r²SCAN predicts that chalcopyrite MgSiP₂ has a hole effective mass mh* harmonically averaged over directions of 0.370 m0.

r²SCAN predicts that MgZn3Hg2S2Se4 in Cm has a hole effective mass mh* harmonically averaged over directions of 0.296 m0.

SG4 gives TiGeO₄ in P2₁ (2 + 2 superlattice) (remark: doubtful) a hole effective mass mh* harmonically averaged over directions of 3.717 m0.

GGA-PBEsol predicts that Bi₂TaNbO₈ in P2 (1 + 1 superlattice) has a hole effective mass mh* harmonically averaged over directions of 0.881 m0.

HISS gives Gd₂VAsO₈ in Pmma (2 + 2 superlattice) (remark: doubtful) a hole effective mass mh* harmonically averaged over directions of 1.633 m0.

SCAN+rVV10 predicts that CsRbZn₂Sb₂ in P3̄m1 has a hole effective mass mh* harmonically averaged over directions of 0.073 m0.

DFT-LDA predicts that ordered Hf₀.₅Ti₀.₅S₂ in P3̄m1 (1 + 1 superlattice) (remark: doubtful: the gap is so narrow that the bands may be inverted) has a hole effective mass mh* harmonically averaged over directions of 0.591 m0.

GGA-PBEsol gives SiGeO4 in P21 (4 + 4 superlattice) a hole effective mass mh* harmonically averaged over directions of 3.147 m0.

rev-vdW-DF2 predicts that ordered Sn₀.₅Ge₀.₅S in P2₁/c (2 + 2 superlattice) (remark: doubtful) has a hole effective mass mh* harmonically averaged over directions of 0.322 m0.

rSCAN predicts that CuAgSc2S4 in I-4 (1 + 1 superlattice) (remark: doubtful) has a hole effective mass mh* harmonically averaged over directions of 1.690 m0.

HSE predicts that CsRbH₂Te₂ in P2₁/m (2 + 2 superlattice) has a hole effective mass mh* harmonically averaged over directions of 0.856 m0.

r²SCAN predicts that KHSO₃ in P1̄ (remark: doubtful) has a hole effective mass mh* harmonically averaged over directions of 4.437 m0.

GGA-PBEsol predicts that CaMgGeSiN4 in P1 (2 + 2 superlattice) has a hole effective mass mh* harmonically averaged over directions of 1.418 m0.

vdW-DF-cx predicts that InBiV2O8 in P2/c (2 + 2 superlattice) has a hole effective mass mh* harmonically averaged over directions of 0.954 m0.

r2SCAN+D3(BJ) gives Ga₄TeSeS₂ in P3m1 (1 + 1 superlattice) a hole effective mass mh* harmonically averaged over directions of 0.271 m0.

GGA-PBEsol gives Ba2La2Cu2Se3S3 in Pm (1 + 1 superlattice) a hole effective mass mh* harmonically averaged over directions of 1.339 m0.